Simulation summary

Formula, Space group, Theory, Result
BiN2F5, No. 71, r2SCAN+rVV10, C44 0.3 GPa; C55 9.6 GPa; C66 7.4 GPa
V2Mo2Al, No. 12, r²SCAN, C46 3.9 GPa
MoPd5Zn4, No. 123, r²SCAN, C11 296 GPa; C12 91.9 GPa; C13 146 GPa; C33 224 GPa; C44 98.0 GPa; C66 55.7 GPa
LiReO4, No. 2, r²SCAN, C45 0.2 GPa; C46 -1.1 GPa; C56 -1.0 GPa
Zr4Ni2In5, P2/m, r²SCAN, C11 169 GPa; C12 66.6 GPa; C13 60.0 GPa; C22 145 GPa; C23 80.6 GPa; C33 189 GPa
La8Zn2Sn, C2/m, r²SCAN, C46 0.2 GPa
CuGeSbO5, No. 15, r²SCAN, C46 7.1 GPa
Ca2Ag5F12, No. 2, r²SCAN, C45 2.2 GPa; C46 4.5 GPa; C56 2.8 GPa
Y3AlSe2, No. 71, r2SCAN+rVV10, C11 121 GPa; C12 15.9 GPa; C13 72.0 GPa; C22 175 GPa; C23 19.7 GPa; C33 130 GPa
Y4RhGa, No. 15, r²SCAN, C11 103 GPa; C12 32.2 GPa; C13 28.8 GPa; C22 90.8 GPa; C23 27.7 GPa; C33 107 GPa
TbRhIn, No. 189, r²SCAN, C11 147 GPa; C12 94.1 GPa; C13 89.2 GPa; C33 130 GPa; C44 45.2 GPa
C14H14Cl2CuN2O2, No. 2, r2SCAN+rVV10, C11 31.7 GPa; C12 8.3 GPa; C13 11.7 GPa; C22 15.1 GPa; C23 10.7 GPa; C33 26.3 GPa